First-principles data

Within ωB97M-V/C-PCM//B3LYP-D4, H2O2 + GeHF2(GeH3) → H2O + GeHF2(OGeH3) (in water) (1 M undissociated species in pure water, implicit solvent only) (remark: checked against only a few measurements) is found to have a Gibbs energy of reaction at 25 °C of -367.3 kJ/mol.

Within LC-ωPBE-D3(BJ)/SMD//B3LYP-D4, H2O + GeH(OH)(SiH3)2 → GeH(OH)2(SiH3) + SiH4 (in water) (1 M undissociated species in pure water, implicit solvent only) (remark: checked against only a few measurements) is found to have a Gibbs energy of reaction at 25 °C of -24.0 kJ/mol.

HF + SiH(OH)2(NHSiH3) → SiH3(NH2) + SiHF(OH)2 (in water) (1 M undissociated species in pure water, implicit solvent only) was studied in ωB97M-V/C-PCM//B3LYP-D4 (remark: checked against only a few measurements), where its Gibbs energy of reaction at 25 °C equals -74.9 kJ/mol.

the aqueous reaction HF + Si(NH2)3(NHSi(NH2)3) → SiF(NH2)3 + Si(NH2)4 (undissociated molecules at 1 mol/L in pure water, no explicit solvent) was studied in ωB97M-V/C-PCM//B3LYP-D4 (remark: checked against only a few measurements), where its Gibbs energy of reaction at 25 °C equals -91.3 kJ/mol.

HF + Si(OH)(PH2)(SiH3)2 → SiF(OH)(PH2)(SiH3) + SiH4 (in water) (1 M undissociated species in pure water, implicit solvent only) was studied in ωB97M-V/SMD//B3LYP-D4 (remark: checked against only a few measurements; the continuum hydrates HF too weakly), where its Gibbs energy of reaction at 25 °C equals -142.2 kJ/mol and its electronic energy of reaction equals -134.9 kJ/mol.

Within DLPNO-CCSD(T)/CBS//B3LYP-D4 plus ωB97M-V/SMD solvation, the reaction H2SO4 + Zr(OH)3(OZr(OH)3) → Zr(OH)3(OS(O)2(OH)) + Zr(OH)4 in aqueous solution (1 M undissociated species in pure water, implicit solvent only) (remark: checked against only a few measurements) is found to have a Gibbs energy of reaction at 25 °C of -26.8 kJ/mol.

the aqueous reaction Si(OH)2(NH2)(NHSiH3) + H2O → SiH3(NH2) + Si(OH)3(NH2) (undissociated molecules at 1 mol/L in pure water, no explicit solvent) was studied in ωB97M-V/C-PCM//B3LYP-D4 (remark: checked against only a few measurements), where its Gibbs energy of reaction at 25 °C equals -43.2 kJ/mol.

Within LC-ωPBE-D3(BJ)/SMD//B3LYP-D4, the solution-phase reaction Si(NH2)3(NHCH3) + H3PO4 → CH3(NH2) + Si(NH2)3(OP(O)(OH)2) with water as the solvent (1 M undissociated species in pure water, implicit solvent only) (remark: checked against only a few measurements) is found to have a Gibbs energy of reaction at 25 °C of -96.5 kJ/mol.

Within LC-ωPBE-D3(BJ)/SMD//B3LYP-D4, the aqueous reaction CH3COOH + Si(OH)3(OAl(OH)2(H2O)) → Al(OH)2(OC(O)(CH3))(H2O) + Si(OH)4 (1 M undissociated species in pure water, implicit solvent only) (remark: checked against only a few measurements) is found to have a Gibbs energy of reaction at 25 °C of 7.3 kJ/mol.

Within LC-ωPBE-D3(BJ)/SMD//B3LYP-D4, the aqueous reaction NH3 + SiH(OSiH3)3 → Si(NH2)(OSiH3)3 + H2 (undissociated molecules at 1 mol/L in pure water, no explicit solvent) (remark: checked against only a few measurements) is found to have a Gibbs energy of reaction at 25 °C of -41.0 kJ/mol.

the formation of Zn(OH)(OOH)(H2O)2 and Sn(OH)4 from H2O2 and Zn(OH)(OSn(OH)3)(H2O)2 in aqueous solution (1 M undissociated species in pure water, implicit solvent only) was studied in PBE0-D3(BJ)/SMD//B3LYP-D4 (remark: checked against only a few measurements), where its Gibbs energy of reaction at 25 °C equals 5.8 kJ/mol.

Within ωB97M-V/SMD//B3LYP-D4, the aqueous reaction H3PO4 + Sc(OH)2(OSc(OH)2(H2O))(H2O) → Sc(OH)2(OP(O)(OH)2)(H2O) + Sc(OH)3(H2O) (1 M undissociated species in pure water, implicit solvent only) (remark: checked against only a few measurements) is found to have a Gibbs energy of reaction at 25 °C of -23.2 kJ/mol and an electronic energy of reaction of -17.9 kJ/mol.